Computed values

| crystal | symmetry | system | functional | remark | result |
|---|---|---|---|---|---|
| amorphous phase of In-Ga-Zn-O with 1:1:2 cation stoichiometry | - | O atom (bonded to 1 In, 1 Ga and 1 Zn; 3.74 Å from the defect) at interstitial H (charge -1; as a hydroxyl; nearest metals Ga at 2.3 Å, Zn at 2.4 Å, Zn at 2.5 Å, Ga at 2.6 Å and In at 2.8 Å) | LAK on r2SCAN geometries | such values missed their lab check; a learned potential made the glass; metals trap two of the electrons, and in HSE06 such forms are almost never as stable as charge +1; includes a lasting rearrangement of the glass | quadrupole coupling C_Q of ¹⁷O 5.59 MHz |
| aqueous cleavage of the In-O bond of [In(OH)3-OSi(OH)3]⁻ (a cluster model of a silicate of In) by acid hydrolysis with H3O⁺ | - | 3 further explicit waters, etchant at 1 mol/L, hydrolysis | LC-ωPBE-D3(BJ)/SMD//B3LYP-D4 | this method missed its lab check; the metal has fewer neighbors than in many solids, so may react far more easily than its film; the metal may hold too few waters; ωB97M-V's barriers on metals are below measured ones; forms with a further bridge, which can be much lower, were left out | Gibbs energy barrier at 25 °C (largest rise from the reactants or any minimum reached first) 37.6 kJ/mol; log10 of the Eyring rate per bond in s⁻¹ (25 °C, 1 mol/L of etchant) 6.2 |
| AlN(0001), with NH2 on three in four of the top Al atoms and NH3 on the rest, carrying the product of N-H* + MoF6 → N-MoF5* + HF | - | reaction MoF5* + H2 → MoHF4* + HF, 1.00 nm² cell | r2SCAN+rVV10 | not checked against measurements; the polar slab has an unscreened field; the precursor's own reaction is doubtful; the reference surface relaxed to a lower form | reaction energy (from the separated reactants to the separated products) 1.06 eV |
| bare Cu(100) | - | O atom (in O2; bonded to O, and to 2 Cu of the surface; one of 2 alike) of reacted O3 (split into O (on Cu) and O2 (on Cu)), coverage 0.99 per nm² | r2SCAN ΔSCF on r2SCAN+rVV10 geometries | other products may be lower | core-level O 1s binding energy (from the Fermi level, calibrated to one measured line) 530.27 eV |
| vacant N site near the interface of SiO2 on Si3N4 | - | 1.8 Å into the amorphous Si3N4 from interface 1, at a site bonded to 3 Si | r²SCAN | one site in one model; the defect moves or rebonds away from this site; the same calculation in HSE06 missed its lab check | effective correlation energy U (charge 0) -0.02 eV |
| amorphous phase of In-Ga-Zn-O with 2:1:3 cation stoichiometry | - | O atom (neighbours Ga at 1.79 Å (which has 4 O), In at 2.15 Å (6 O), In at 2.16 Å (6 O); 3.67 Å from the defect) at an O vacancy (charge 0; the missing O was bonded to 1 In and 2 Zn; nearest metals In at 1.2 Å, Zn at 2.3 Å, Zn at 2.4 Å, In at 3.0 Å and Zn at 3.1 Å) | LAK on r2SCAN geometries | such values missed their lab check; a learned potential made the glass; includes a lasting rearrangement of the glass | quadrupole coupling C_Q of ¹⁷O 3.91 MHz; field-gradient asymmetry η 0.45 |
| the gas-phase dissociative electron attachment e⁻ + Co(allyl)(CO)3 → Co(CO)3 + allyl⁻ | - | - | PBE0-D3(BJ)//ωB97X-D3(BJ) | not checked against measurements; the double hybrid and the other functionals disagree | thermochemical threshold energy at 0 K 1.66 eV |
| gaseous RhS⁺ | - | quintet, cation of: rhodium monosulfide | ωB97X-D3(BJ) | - | zero-point energy 0.026 eV; harmonic wavenumber 416 cm-1 |
| the gas-phase dissociative ionization e⁻ + GeMeI3 → GeI3 + CH3⁺ + 2 e⁻ | - | - | B2GP-PLYP-D3(BJ)//ωB97X-D3(BJ) | not checked against measurements | thermochemical threshold energy at 0 K 12.71 eV |
| Pt3Al | Pm-3m | r2SCAN structure | HSE06 + Boltzmann transport with a constant relaxation time | the same calculation in r2SCAN missed its lab check on Hall coefficients for a constant mean free path; the lattice has imaginary phonons at 295 K in one or more functionals | ordinary weak-field Hall coefficient at 295 K (negative if electron-like) 1.85 ×10⁻¹⁰ m³/C |
| single Cu atom on a suspended 1T-PtSe2 monolayer containing a single Pt vacancy | - | - | HSE06+rVV10 on r2SCAN+rVV10 geometries | the same calculation in r2SCAN+rVV10 missed its lab check; may not be converged | energy relative to the free atom (at the transition state for passing through) -1.98 eV; energy relative to an adatom on the pristine sheet (at the transition state for passing through) -0.27 eV |
| SiBr3I_ads → SiBr3_ads + I_ads on silicon-terminated tetragonal WSi2(112) | - | - | r2SCAN+rVV10//rev-vdW-DF2 | the same calculation in rev-vdW-DF2 missed its lab check | energy of the transition state relative to the gas-phase reactant -0.67 eV |
| amorphous In-Ga-Zn oxide (In:Ga:Zn = 4:1:1) | - | Ga atom (bonded to 5 O; 3.67 Å from the defect) at interstitial H (charge +1; as a hydroxyl; nearest metals Ga at 2.5 Å, In at 2.5 Å, In at 2.5 Å, Zn at 2.7 Å and In at 3.3 Å) | LAK on r2SCAN geometries | such values missed their lab check; a learned potential made the glass | quadrupole coupling C_Q of ⁷¹Ga -13.9 MHz |
| N substituting for one Co atom at a depth of 4.3 Å in Co/Si-terminated CoSi(100) | - | N relaxes off the site | RPBE on rescaled rev-vdW-DF2 geometries | the same calculation in rev-vdW-DF2 missed its lab check on pure metals; the clean slab may be magnetic | substitution energy (N taken from gaseous NH3 minus 3/2 H2, Co returned to ferromagnetic solid Co) 4.34 eV |
| Si–O bond cleavage in SiF3-OSi(OH)3 (a cluster model of SiO2) by HF together with H3O⁺ in aqueous solution | - | 3 further explicit waters, etchant at 1 mol/L, its parts already together, associative path | ωB97M-V/C-PCM//B3LYP-D4 | this method missed its lab check; the change with temperature is unreliable | log10 of the Eyring rate per bond in s⁻¹ (80 °C, 1 mol/L of preassociated etchant) 2.5 |
| surface-bound Hf(N(CH3)2)(NH) on HfN (100), Hf/N-terminated | - | - | RPBE//rev-vdW-DF2 | the same calculation in rev-vdW-DF2 missed its lab check; the program warned about an electronic state | formation energy (against Hf(s), CH4(g), NH3(g) and H2(g)) 1.20 eV |
| Ru(C2H5)* + O* → Ru(CH3CH)* + OH* on Ru(10-15) | - | - | harmonic transition-state theory on r2SCAN+rVV10//rev-vdW-DF2 | the same calculation in rev-vdW-DF2 missed its lab check on barriers | log10 of the forward rate constant in s⁻¹ (200 °C, per site at unit coverages) 0.5; log10 of the forward rate constant in s⁻¹ (300 °C, per site at unit coverages) 2.6; log10 of the forward rate constant in s⁻¹ (400 °C, per site at unit coverages) 4.1; log10 of the backward rate constant in s⁻¹ (300 °C, per site at unit coverages) 3.7 |
| amorphous InGaZnO4 of low density (5.24 g/cm³) | - | In atom (bonded to 6 O; 2.71 Å from the defect) at interstitial H (charge +1; as a hydroxyl; nearest metals Zn at 2.4 Å, Zn at 2.4 Å, In at 2.7 Å, In at 2.7 Å and In at 2.7 Å) | r²SCAN | not checked against measurements; a learned potential made the glass; without the cell's charged background, about 0.2 eV higher per unit of positive charge; with the core hole its sign may differ | initial-state In 1s binding-energy shift (relative to its element's mean in the defect-free film) -0.19 eV; initial-state In 1s binding-energy shift (relative to the same atom without the defect) 0.18 eV |
| aqueous species HI | - | singlet | B3LYP-D4/C-PCM with no outer waters | - | I-H bond length of the most positive H 1.625 Å; zero-point energy 13.6 kJ/mol |
| beta-silicon nitride | - | point defect As_{i} | r²SCAN | the spin is unsure; a lower state may be missing | local moment on the As atom (charge +2, in its PAW sphere) 0.39 μB; local moment on the As atom (charge 0, in its PAW sphere) 0.35 μB |
| single Ag-for-Si substitution 0.3 Å under the mixed Ni–Si termination of NiSi(111) | - | axes b < a < c | RPBE on rescaled rev-vdW-DF2 geometries | the same calculation in rev-vdW-DF2 missed its lab check on pure metals | substitution energy (Ag taken from solid Ag, Si returned to solid Si) 0.82 eV; segregation energy (from the like site 4.9 Å deep, negative if this site is favored) -1.00 eV |
| HfO2:Ca (Pca2₁, 3.12% cation-site substitution, 1.56% of O sites vacant for charge balance) | - | (111) film at +1% biaxial strain, one quasi-random Hf31CaO63 cell, uniform polarization reversal with the polar and spacer layers swapping roles | HSE06 on r2SCAN+rVV10 geometries | not checked against measurements; may be too low, as this method's own top may lie elsewhere; another path to the same state is lower | switching barrier 48.0 meV per formula unit |
| sapphire (alumina) | - | point defect K_{Al} | DD-RSH-CAM | a charge may not be stable | zero phonon line (electron capture at charge -1) 6.55 eV; relaxation energy (electron capture at charge -1) 1.68 eV; mean phonon energy (electron capture at charge -1) 89 meV; lower bound on the Huang Rhys factor (electron capture at charge -1) 18.9; classical barrier to nonradiative capture (electron capture at charge -1) 3.54 eV; emission peak if radiative (electron capture at charge -1) 4.87 eV |
| gaseous SiCl2(AsH3) | - | name: (arsine)dichlorosilicon | ωB97M-V//ωB97X-D3(BJ) | - | Si 3p share of the extra electron's orbital in the fragmented anion 72 %; Cl 3p share of the extra electron's orbital in the fragmented anion 12 %; H 1s share of the extra electron's orbital in the fragmented anion 7 %; share of the extra electron's orbital in the fragmented anion that lies outside the free atoms' occupied shells 5 %; root-mean-square radius of the extra electron's orbital in the fragmented anion 2.2 Å |
| gaseous Ir(CO)(PH3)⁺ | - | singlet, cation of: carbonyl(phosphine)iridium | B2GP-PLYP-D3(BJ)//ωB97X-D3(BJ) | - | electronic energy of the triplet relative to the singlet 0.59 eV |
| tantalum disilicide (TaSi2) | #180 | disorder due to antisite defects, long-range order parameter 0.76, where 1 is ordered and 0 random | r2SCAN on PBEsol geometries | - | density of states at the Fermi level 0.32 states/(eV atom); energy above the perfect crystal 0.251 eV/atom |
| uncharged aqueous species [Ce(OH)3(H2O)3] | - | distorted octahedral, doublet | B3LYP-D4/C-PCM with no outer waters | - | highest harmonic wavenumber 3869 cm-1 |
| W(NtBu)2(NMe2)2 adsorbed on α-cristobalite SiO2(101) with 2.4 OSiMe3 and 2.4 OH per nm² | - | coverage 0.61 per nm², intact | RPBE-D3//r2SCAN+rVV10 | not checked against measurements; one of several forms of this termination | adsorption energy (negative if bound) -0.86 eV |
| amorphous Ga-Zn-O with Ga:Zn = 1:1 | - | O atom (neighbours Ga at 1.83 Å (which has 4 O), Zn at 1.88 Å (3 O), Zn at 2.02 Å (4 O); 2.81 Å from the defect) at an O vacancy (charge +1; the missing O was bonded to 2 Ga and 1 Zn; nearest metals Zn at 1.5 Å, Ga at 1.8 Å, Ga at 3.0 Å, Ga at 3.1 Å and Ga at 3.3 Å) | r²SCAN | not checked against measurements; a learned potential made the glass; this form is never the stable one in HSE06 | isotropic ¹⁷O hyperfine coupling -87.0 MHz; principal ¹⁷O hyperfine value (smallest in size) -69.0 MHz; principal ¹⁷O hyperfine value (middle in size) -69.0 MHz; principal ¹⁷O hyperfine value (largest in size) -124 MHz |
| aqueous cleavage of the Zn-O bond of Zn(OH)(H2O)2-OZn(OH)(H2O)2 (a cluster model of an oxide of In, Ga, Zn or Sn, such as IGZO or ITO) by NH2OH (by its O) | - | 3 further explicit waters, etchant at 1 mol/L, a path on which the metal first binds the new group | ωB97M-V/C-PCM//B3LYP-D4 | this method missed its lab check; the metal has fewer neighbors than in many solids, so may react far more easily than its film; the metal may hold too few waters; ωB97M-V's barriers on metals are below measured ones; forms with a further bridge, which can be much lower, were left out | Gibbs energy barrier at 25 °C (largest rise from the reactants or any minimum reached first, even off the path) 41.4 kJ/mol; log10 of the Eyring rate per bond in s⁻¹ (25 °C, 1 mol/L of etchant) 5.5 |
| β-Ga2O3 (C2/m) with Ta on 4.17% of the Ga sites (1.6×10²¹ cm⁻³) | - | periodic array of neutral dopants, site beside 6 O, at the undoped r2SCAN lattice, no spin-orbit coupling | LAK on r2SCAN geometries | not checked against measurements | Fermi level above the conduction band edge (undoped host with as many electrons in rigid bands) 1.339 eV; density of states at the Fermi level (undoped host with as many electrons in rigid bands) 2.3e+21 per eV per cm³ |
| bare cubic TaN(100), distorted | - | methoxo(methyl)bis(methylcyclopentadienyl)hafnium adsorbed, 1.54 nm² cell, gas at 10 Pa | transition-state theory on rev-vdW-DF2//r2SCAN+rVV10 | not checked against measurements; a structure isn't fully relaxed; its electronic state is in doubt; the ideal slab's distortion is peculiar to this cell | log10 of the equilibrium fractional coverage by the intact molecule, ignoring reactions (250 °C) -1.0 |